r2SCAN run on hafnium tantalum carbide (Hf2Ta2C3) (C2/m, no. 12) finished: B_0 = 232 GPa
r²SCAN+rVV10 run on lanthanum iridium telluride (La4IrTe3) (Cmmm, no. 65) finished: enthalpy of formation = -1.56 eV per atom
the study of doping limits (r²SCAN+rVV10, against HSE06's band edges) run on TiSn7O16 (Pmmm) finished: p-type Fermi-level pinning energy above the valence-band maximum = 0.84 eV, n-type doping limit below the CBM = -1.24 eV
LDA run on Ti3GaC2 MAX phase finished: net magnetization = 0.00 Bohr magnetons per atom
r2SCAN run on Hf-Zr-Ru compound HfZrRu2 (Fm-3m, no. 225), (110) surface (remark: on (110), O next to Zr, H to Ru and Zr) finished: E_a(H2O* dissociation, r2SCAN) = 0.32 eV, TS energy for H2O bond scission calculated with the r2SCAN meta-GGA = -0.604 eV
HSE06+D3 run on MgSnP2 (I-42d) finished: enthalpy of formation = -0.37 eV per atom
HSE06 run on ZnSiN2 (Pmc2_1, no. 26) finished: V/N = 10.3 Å3/atom
r2SCAN run on Bi4As2Se3 (P-3m1, no. 164) finished: V/N = 28.9 Å3/atom
r2SCAN run on manganese arsenide (MnAs3) (Im-3, no. 204) finished: net magnetization = 0.00 Bohr magnetons per atom
r²SCAN+U+rVV10 run on barium manganese iodide (Ba2MnI6) (P2_1/c, no. 14) finished: B_0 = 21 GPa
HSE06 run on tetragonal spinel CuCr2O4 finished: calculated E_g (direct) = 2.21 eV
HSE06 run on MgMo3S4 (P-1) finished: calculated band gap = 1.86 eV